Task: estimate the r²SCAN+rVV10 result for monoclinic Bi2MgSnO6 [P21/c].
Answer: K0 151 GPa

Task: estimate the r2SCAN result for the (111) facet of cubic TaNb12In3 [Fm-3].
Answer: work function 3.9 eV

Task: estimate the r²SCAN, from the Fermi surface result for orthorhombic ZrPdSi [Pnma].
Answer: average plasma frequency 1.06 eV

Task: estimate the r2SCAN result for monoclinic Cu2HgSnSe2S2 [C2].
Answer: net magnetization 0.0 μB per atom

Task: estimate the isotropic Eliashberg theory in r²SCAN result for La2Ni3ZnSi4 [P-4m2].
Answer: isotropic Migdal–Eliashberg critical temperature 0.0 K

Q: What does HSE06 give for monoclinic ZnZrNb2O8 [C2/c]?
A: The electronic dielectric constant is 4.69, the lowest optical phonon frequency at Γ is 75 cm⁻¹ and the maximum phonon frequency ω_max at Γ (with NAC) is 865 cm⁻¹.

Q: What does G0W0 from r²SCAN give for L12 YIn3?
A: The inelastic lifetime τ of 2 eV electrons in the G0W0 approximation is 14.0 fs, the G₀W₀ IMFP for 2 eV electrons is 11.4 nm, the G₀W₀ IMFP for 5 eV electrons is 1.5 nm, the inelastic lifetime τ of 2 eV holes in the G0W0 approximation is 8.1 fs and the inelastic scattering length of holes at 2 eV in the G0W0 approximation is 7.0 nm.

Task: estimate the G0W0 from r²SCAN result for Ga-jadeite (NaGaSi2O6).
Answer: computed Eg,dir − Eg (G0W0, no excitonic effects) 0.08 eV

Task: estimate the r²SCAN, for the best-conducting or the mean polarisation result for orthorhombic Fe5Al6 [Immm] (remark: above a zero of ε1 at 1.74 eV that is too damped to count).
Answer: lowest plasmon energy for the electric field along the most conductive direction or averaged over directions 18.16 eV

Task: estimate the Boltzmann equation in r²SCAN+U, with K's mass set to 137.3 result for rhombohedral KNiAsO4 [R-3] (temperature: 300, mass of: K, mass: 137.3) (remark: without scattering by spins).
Answer: orientation-averaged phonon thermal conductivity at room temperature from the Boltzmann transport equation using r²SCAN+U and a modified mass for one element 2.87 W/m·K, largest eigenvalue of the κl tensor at room temperature (Peierls–Boltzmann equation, r2SCAN+U, mass of one species rescaled) 3.22 W/m·K, lattice thermal conductivity along the least conductive direction at room temperature (BTE, r2SCAN+U, atomic mass of one element modified) 2.18 W/m·K, ratio of κph in the most conductive direction to that in the least conductive at room temperature with one element assigned a different mass (BTE, r2SCAN with Hubbard U) 1.47, isotopically pure κ_lat at room temperature (orientational average, phonon BTE, r²SCAN+U, mass substitution on one element) 2.89 W/m·K and lattice thermal conductivity along the a axis at room temperature from the Boltzmann transport equation using r²SCAN+U, with the mass of one element altered 3.22 W/m·K

Task: estimate the G0W0 from r²SCAN, with spin-orbit coupling where it matters, averaged at 300 K, over all directions result for monoclinic AgIn2AsS2 [Cc] (start: r²SCAN, carriers: electrons).
Answer: average electron effective mass me* from G0W0 0.111 m_e

Task: estimate the r2SCAN result for monoclinic La4CoNi [P21/m].
Answer: percentage of the positive CTE contribution offset by negative-Grüneisen modes at room temperature (r2SCAN) 12 %, direction-averaged CLTE at room temperature (full QHA with r2SCAN) 7.4 ppm/°C and per-kelvin thermal expansion mismatch stress on a silicon wafer (using the r2SCAN expansivity) 0.24 MPa/K